Calculated properties

Q: What does PBEsol on HSE06 geometries give for a titanium substitutional on germanium in α-quartz germanium dioxide (q = +1, S = 1/2, approximately C1 symmetry) (remark: a lower, rearranged state exists)?
A: The net spin on all the Ge atoms is -0.01 electrons, the net spin on all the O atoms is 1.05 electrons and the net spin on all the Ti atoms is -0.03 electrons.